Calculated properties

β-phase Si3N4 (0001) surface with areal densities of 6.0 NH2/nm² and 6.0 NH/nm², band of the antisymmetric N-H stretch of weakly hydrogen-bonded NH2 bonded to Hf and Si (2 modes per cell) at the reacting site after the step N-HfCl3* + N2H4 → N-HfCl2(NHNH2)* + HCl (earlier: HfCl4 binds at N-H and loses Cl as HCl), A_cell = 1.5 nm²
functional: PBEsol
remark: not checked against measurements; the product may have lower forms
infrared band strength per cell for out-of-plane polarisation: 20 km/mol

GaAs (F-43m), Te on As's site at the Ga core of the Lomer edge dislocation, Burgers vector 1/2⟨110⟩, line along ⟨110⟩, glide plane (001), core structure: 5/7 ring, one defect per 16.0 Å of line
functional: dielectric-dependent r2SCAN hybrid on r2SCAN geometries
remark: the same calculation in r2SCAN missed its lab check in Si; includes the potential of a charged line, which depends on the cell; the crystal between the cell's cores is strongly sheared
Eb to the dislocation (q = +1, Eb > 0 attractive): 0.85 eV

a-GaZnO (Ga:Zn = 2:1), O atom (bonded to 2 Ga at 1.79 Å), non-defective cell, melt-quench realization 4
functional: LAK on r2SCAN geometries
remark: such values missed their lab check; a learned potential made the glass; the sign means little, as η is near 1
¹⁷O quadrupolar coupling constant C_Q: 4.54 MHz

Cl/Al(100) at a coverage of 18.9 atoms/nm², recoil ejection of AlCl2 from the surface, 2.353 eV recoil of AlCl2 as a whole along the outward surface normal, 2 Al-Cl bonds to the surface, Al 1.30 Å below the highest atom, 1.27 nm² cell, 0 K, single trajectory, departing fragment = kicked atoms plus any ligands still attached, minus any atoms that broke away
functional: r2SCAN molecular dynamics
remark: may be off, as the trajectory didn't conserve energy well
magnetic moment within the departing fragment's atomic spheres at 27.34 fs: 0.00 μB
magnetic moment within the departing fragment's atomic spheres at 58.51 fs: 0.00 μB
magnetic moment within the departing fragment's atomic spheres at 105.25 fs: 0.00 μB
magnetic moment within the departing fragment's atomic spheres at 362.38 fs: 0.00 μB
magnetic moment within the departing fragment's atomic spheres at 557.17 fs: 0.00 μB
magnetic moment within the departing fragment's atomic spheres at 716.89 fs: 0.00 μB

bare anatase TiO2(101), one impact of a neutral 25 eV Ar atom, θ = 0°, aim point 0.1 Å from the topmost Ti atom, impact parameters 1.58 Å to O at the top and 0.10 Å to Ti at 0.9 Å below the top, T = 0 K, at peak force on the projectile
functional: r2SCAN+rVV10 on r2SCAN geometries
remark: not checked against measurements; one trajectory, not a mean
PE vs. resting slab + distant projectile: 15.38 eV

aqueous cleavage of the Si-O bond of Si(C(CH3)3)(CH3)2-OSiH3 (a cluster model of a silylated oxide or low-k film) by HF2⁻, direct mechanism with no adduct intermediate, 3 additional explicit waters, etchant concentration 1 mol/L
functional: ωB97M-V/C-PCM//B3LYP-D4
remark: this method missed its lab check; the change with temperature is unreliable
lg(k/s⁻¹) per bond from Eyring theory at 80 °C and c(etchant) = 1 mol/L: -5.2

oxygen vacancy with incorporated nitrogen near the interface of amorphous HfO2 on amorphous SiO2, model 2, within non-crystalline HfO2, 0.3 Å from interface no. 1
functional: HISS
remark: one site in one model; shallow levels aren't counted; the passivant doesn't stay bonded at the defect; includes a wider rearrangement of the stack; a more oxidized form may be more stable; its depth differs with its charge
lowest-formation-energy charge state with the Fermi level at the valence band edge of amorphous HfO2: 5 e
stable charge state at the CBM of amorphous HfO2: -1 e

MgCl2(10-14) facet, reaction Mg(SMe2)* + 2 Cl* → Mg vacancy + MgCl2(SMe2)(g) at a top Mg atom (originally bonded to 5 Cl), A = 1.56 nm² per surface cell
functional: RPBE//r2SCAN+rVV10
remark: not checked against measurements
energy cost of releasing the etch product from the surface into the gas phase: 1.57 eV

reaction Ir(MeCp)(cod)* → Ir(cod)* + (MeCp)* on Ir(211) precovered with 7.7 NH per nm², 1.82 nm² cell, cod: 1,5-cyclooctadiene
functional: harmonic transition-state theory on RPBE//rev-vdW-DF2
remark: may be too fast, as any rise to the separated fragments isn't counted; the reactant is unbound in this method, so this means little
decadic logarithm of the forward rate coefficient in s⁻¹ at 200 °C: -28.0
decadic logarithm of the forward rate coefficient in s⁻¹ at 300 °C: -21.5
decadic logarithm of the forward rate coefficient in s⁻¹ at 400 °C: -16.9

Cl-decorated V_N near the interface between SiO2 and the polar GaN surfaces, 1.3 Å from the SiO2/Ga-face GaN(0001) interface (interface 1), on the GaN side
functional: r2SCAN
remark: one site in one model; the defect moves or rebonds away from this site; includes a wider rearrangement of the stack; a lower state of another sort isn't counted; its rebonding leaves an atom further out short of a bond; not checked against measurements
Cl BE w.r.t. isolated atom (Fermi level at GaN VB maximum, positive = bound): 1.23 eV
E_bind(Cl) (isolated-atom reference, exothermic positive, EF at midgap of GaN): 2.41 eV

c-BN, B-vacancy-assisted migration of B-site Sc, path: the lowest for long-range travel, charge -3
functional: r2SCAN
remark: not checked against measurements
lowest principal value of the elastic dipole difference, saddle point minus orientation-averaged ground state (positive = expansive): -22.9 eV
intermediate principal component of the activation elastic dipole, saddle point minus orientation-averaged ground state (positive if it expands the crystal): 1.7 eV
highest principal value of the activation elastic dipole tensor (saddle point minus orientation-averaged ground state, positive for expansion): 23.7 eV

MnCl2(10-14) facet, top Mn atom (originally bonded to 5 Cl) carrying 1 NH2 (the surface has 1 Cl fewer), A = 1.58 nm² per surface cell
functional: r2SCAN+rVV10
q_Bader(Mn): 1.41 e
total ligand charge by Bader partitioning: -0.60 e
outward shift of the Mn atom: -0.03 angstrom
shortest surface bond of the Mn atom: 2.44 angstrom
remaining surface coordination of the Mn atom, ligands excluded: 4

bare Si(100) in the p(2×2) buckled-dimer reconstruction, N atom (bonded to 2 C and Zr; one of 2 alike) of intact adsorbed Zr(NEtMe)4, θ = 0.42 nm⁻²
functional: PBEsol ΔSCF on r2SCAN+rVV10 geometries
remark: its lab check passed, but had no case like this; partly dissociated, with a bond stretched by over 18%
N 1s BE (vs. E_vac of the adsorbate-free surface, one-point calibration to experiment): 403.01 eV

bare TiN(100), reaction CoCp(CO)2 → Co(C5H5)(CO)* + CO* (dissociative adsorption), 1.16 nm² cell
functional: r2SCAN+rVV10
transition-state Bader charge of the reacting Co atom: 0.35 e
transition-state Bader charge of the reacting C atom: 0.91 e

cubic BAs (F-43m), interstitial Fe, neutral, 2 unpaired electrons
functional: PBEsol (partly with r2SCAN force constants) + T-matrix
remark: not checked against measurements; leaves out scattering by the defect's spin or reorientation; from a small supercell, whose images affect the defect strongly
lowest resonance frequency of phonon scattering from scattering phase shifts, sharp and broad resonances alike: 6.1 THz

hydroxylated α-Al2O3 (0001) with terminal and bridging OH densities of 5.1 and 5.1 nm⁻² respectively, reaction O-H* + InMe3 → O-InMe2* + CH4 (first ligand exchange), lateral cell size 1.37 nm²
functional: rev-vdW-DF2//r2SCAN+rVV10
remark: r2SCAN+rVV10 missed its lab check on barriers; includes a rearrangement after desorption
maximum rise in energy from any state to a later one on the full reaction and desorption profile: 0.46 eV

HfO2(-111) (monoclinic, clean surface), band of the antisymmetric N-C stretch of CH3 bonded to N (mixed with the rock of CH3 bonded to N; one mode per cell) at the reacting site after the step SiMe3(NMe2) → SiMe3* + NMe2*, A_cell = 1.3 nm²
functional: rev-vdW-DF2
remark: not checked against measurements; the product may have lower forms
infrared band strength per cell for out-of-plane polarisation: 1.0 km/mol

one H substituting for O in amorphous In-Sn-Zn oxide (In:Sn:Zn = 4:1:1), defect charge -1, H bridging Sn and Zn at 1.77 and 2.07 Å respectively, H to nearest O 2.62 Å
functional: r2SCAN
remark: a learned potential made the glass; this method's wavenumbers just missed their lab check
highest harmonic wavenumber of H: 1656 cm⁻¹
H Bader charge: -0.41 e

B1-phase ZnO with Li occupying 4.17% and Y occupying 4.17% of cation sites, cell and ions relaxed to zero stress, single Zn44Li2Y2O48 SQS cell
functional: LDA
remark: not checked against measurements
lattice constant a: 4.236 angstrom

LaCl3 bulk phase (P63/m), etch reaction LaCl3(s) + 3 Hacnac(g) → La(acnac)3(g) + 3 HCl(g) (acnac = 4-iminopent-2-en-2-olate)
functional: ωB97M-V//r2SCAN+rVV10
remark: only r2SCAN+rVV10 has a lab check's verdict
overall ΔE per removed atom: 3.89 eV

SiH3-SiH3 silicon cluster model with its Si-Si bond oxidized by H2O2 in aqueous solution, multistep oxidation in 1 M etchant with 4 extra explicit solvent waters
functional: PBE0-D3(BJ)/SMD//B3LYP-D4
remark: this method missed its lab check
ΔG‡(25 °C, largest rise from reactants or any earlier minimum): 111.0 kJ/mol
lg(k/s⁻¹) per bond from Eyring theory at 25 °C and c(etchant) = 1 mol/L: -6.7

H loss from adsorbed Mo(NH3)(CO)5 to give Mo(NH2)(CO)5* and H* on β-Mo2N(001) with Mo/N termination
functional: r2SCAN+rVV10//rev-vdW-DF2
remark: this method puts whole depositions too far uphill
reaction energy with each species adsorbed separately: 0.18 eV

dissociation of adsorbed SiI2OH into adsorbed SiI2 and OH on the Si-terminated Mo5Si3(110) surface
functional: harmonic transition-state theory on r2SCAN+rVV10//rev-vdW-DF2
remark: the same calculation in rev-vdW-DF2 missed its lab check on barriers
decadic logarithm of the forward rate coefficient in s⁻¹ at 200 °C: 6.8
decadic logarithm of the forward rate coefficient in s⁻¹ at 300 °C: 7.9
decadic logarithm of the forward rate coefficient in s⁻¹ at 400 °C: 8.7
common logarithm of the rate constant of the back reaction in s⁻¹ per site, at 300 °C and unit coverages: 7.0

3C-SiC (F-43m), Ag on Si's site, 3C polytype, charge 0, spin 3/2, about Td symmetry, nucleus: Si with 4 C at 1.89 Å, 4.36 Å from the atom with the most spin, mean of 6 alike
functional: r2SCAN on HSE06 geometries
remark: the isotropic part lacks core polarization
isotropic ²⁹Si hyperfine parameter A_iso: 0.63 MHz
axial spin-dipolar term b of the ²⁹Si A-tensor (A∥ = a_iso + 2b): -0.11 MHz

gas-phase ligand exchange Sc(MeCp)3 + Al(CH3)3 → Sc(MeCp)2(CH3) + Al(MeCp)(CH3)2
functional: ωB97M-V//ωB97X-D3(BJ)
remark: not checked against measurements
singlet TS enthalpy at 298 K with respect to the isolated reactants (step 1 of 2): -2.7 kJ/mol

HfZrO4 (Pc), Al on Zr's site next to N on O's site, polar orthorhombic phase, Hf and Zr in alternate (001) planes, charge +3, spin 1/2, on the O site with 1 Hf and 2 Zr at a mean 2.11 Å, about C1 symmetry
functional: PBEsol on HSE06 geometries
net spin magnetization summed over all Al sites: 0.02 electrons
net spin magnetization summed over all Hf sites: 0.02 electrons
net spin magnetization summed over all N sites: 0.52 electrons
net spin magnetization summed over all O sites: 0.43 electrons
net spin magnetization summed over all Zr sites: 0.01 electrons

amorphous mixed oxide of indium, gallium and zinc in the atomic proportions 3:1:2, Zn atom (neighbours O at 1.95, 2.02 and 2.03 Å; H at 1.75 Å; nearest metal In at 2.93 Å; 1.74 Å from the defect) at an O vacancy holding one H (charge -1; as H on metal; the missing O was bonded to 1 In and 3 Zn; nearest metals Zn at 1.7 Å, Zn at 1.9 Å, In at 2.0 Å, Zn at 2.1 Å and Zn at 3.3 Å)
functional: HSE06 on r2SCAN geometries
remark: such values missed their lab check; a learned potential made the glass; it may ionize in a larger cell; metals trap two of the electrons, and in HSE06 such forms are almost never as stable as charge +1
⁶⁷Zn quadrupolar coupling constant C_Q: -16.0 MHz
η (EFG): 0.82

tetragonal P42/nmc Hf0.5Zr0.5O2, polar-phase (101) in-plane lattice, ε∥ = -3%, this phase in its lowest-energy epitaxial orientation, single quasirandom Hf16Zr16O64 supercell
functional: PBEsol
remark: the same calculation in r2SCAN+rVV10 missed its lab check
film energy relative to the polar orthorhombic phase (Pca2_1) film: 42.5 meV per formula unit

ZrO2 (polar orthorhombic, No. 29) doped with Ca and Nb on 6.25% and 12.5% of the cation sites respectively, at zero stress, single quasirandom Zr26Nb4Ca2O64 supercell without domain walls, tensor axes: 1 long axis, 3 along P (P = 0 in fluorite)
functional: PBEsol
remark: not checked against measurements
piezoelectric charge coefficient (d33): -1.4 pm/V
piezoelectric charge coefficient (d31): -3.7 pm/V
piezoelectric charge coefficient (d32): -3.2 pm/V
piezoelectric charge coefficient (d15): -2.3 pm/V
piezoelectric charge coefficient (d24): 14.9 pm/V
clamped-film piezoelectric coefficient d33,f along c: -3.62 pm/V

the reactant complex of the gas-phase protolysis NbH3F2 + H2 → NbH4F + HF, singlet
functional: r2SCAN-D4//ωB97X-D3(BJ)
remark: not checked against measurements
H_rel (298 K, separated reactants as zero): -5.2 kJ/mol

the gas-phase reaction Hf(CH3O)(MeCp)2(CH3) + Si(NH2)4 → Hf(CH3O)(MeCp)(CH3)(NH2) + Si(NH2)3(cyclo[C(CH3)CHCHCHCH]), second reactant: a molecular model of an amino group; surface modeled: silicon nitride
functional: ωB97X-D3(BJ)
first reactant's reacting Hf–C bond length: 2.50 angstrom
Mayer bond order (MBO) of the reactive Hf–C bond in the first reactant: 1.63
atomic charge of Hf in the first reactant from Hirshfeld population analysis: 0.56 e
separation between the Si and N atoms of the second reactant's reacting bond: 1.72 angstrom
Mayer bond order (MBO) of the reactive Si–N bond in the second reactant: 1.18
Hirshfeld atomic charge q(Si) in the second reactant: 0.46 e

a-SiO2 surface at a coverage of 4.1 OH/nm², band of the symmetric C-H stretch of CH3 bonded to C (mixed with the symmetric C-H stretch of CH2 bonded to C and O; one mode per cell) at the reacting site after the step O-H* + SiMe3(OEt) → O-SiMe2(OEt)* + CH4, A_cell = 1.5 nm²
functional: r2SCAN+rVV10
remark: not checked against measurements; one small patch, and a learned potential made the glass; the product may have lower forms
infrared band strength per cell for out-of-plane polarisation: 0.1 km/mol